{"compound": "cubic Sc2O3(100) deposited on orthorhombic SrCO3(101)", "method": "r2SCAN+rVV10", "interfacial work of separation [J/m2]": 1.14, "shortest interatomic distance across the interface [angstrom]": 2.17, "interfacial dipole [eV]": 0.612}
{"compound": "NbS2/monolayer SnSe contact", "method": "r2SCAN+rVV10", "ideal work of separation (unrelaxed) [J/m2]": 0.486, "interlayer spacing at the contact [angstrom]": 2.96, "contact work function [eV]": 6.27, "vacuum level with the sheet relative to that without it [eV]": -1.36}
{"compound": "cubic Fe(111) deposited on trigonal CaO2H2(0001)", "method": "r2SCAN+rVV10", "shortest interatomic distance across the interface [angstrom]": 1.72, "interfacial dipole [eV]": 2.20}
{"compound": "SnSe2/PtTeSe heterobilayer", "method": "r2SCAN+rVV10 with HSE06 band edges", "remark": "this method failed a lab check: barrier for holes", "ΔE_v (PtTeSe relative to SnSe2) [eV]": 0.879}
{"compound": "monoclinic As2Te3(100)/antifluorite K2Te(111) interface", "method": "r2SCAN+rVV10 with HSE06 band edges", "ΔE_v (As2Te3 relative to K2Te) [eV]": -0.0180, "ΔE_c (As2Te3 relative to K2Te) [eV]": -2.13}
{"compound": "I4/mmm In(101) on P63/mmc WSe2(0001)", "method": "r2SCAN+rVV10 with HSE06 band edges", "remark": "this method failed a lab check: a barrier's change between two metals on one substrate", "Schottky barrier height for electrons [eV]": 0.294, "Schottky barrier height for holes [eV]": 1.12}
{"compound": "trigonal CaI2(0001)/rhombohedral Sr2NI(0001) interface, lattice match 2", "method": "r2SCAN+rVV10 with HSE06 band edges", "ΔE_v (CaI2 relative to Sr2NI) [eV]": -0.919, "ΔE_c (CaI2 relative to Sr2NI) [eV]": 0.561}
{"compound": "IrTe2/monolayer Sb2Te3 contact", "method": "r2SCAN+rVV10", "ideal work of separation (unrelaxed) [J/m2]": 0.344, "interlayer spacing at the contact [angstrom]": 3.29, "contact work function [eV]": 5.01, "vacuum level with the sheet relative to that without it [eV]": -0.333}
{"compound": "bcc Mo(110) deposited on tetragonal CuAl2(211)", "method": "r2SCAN+rVV10", "interfacial work of separation [J/m2]": 3.86, "shortest interatomic distance across the interface [angstrom]": 2.45, "work function difference (Mo minus CuAl2) [eV]": 0.440}
{"compound": "hexagonal Ti2AlC(0001) deposited on tetragonal CuBSe2(101)", "method": "r2SCAN+rVV10", "shortest interatomic distance across the interface [angstrom]": 2.48, "interfacial dipole [eV]": 0.658}
{"compound": "L12 NbIr3(100) deposited on orthorhombic CaZrO3(010)", "method": "r2SCAN+rVV10", "remark": "this method failed a lab check: work of separation", "interfacial work of separation [J/m2]": 2.84}
{"compound": "Zr3Te", "space_group": "I-4", "method": "r2SCAN", "modulus of rigidity [GPa]": 43, "Young's modulus E [GPa]": 114}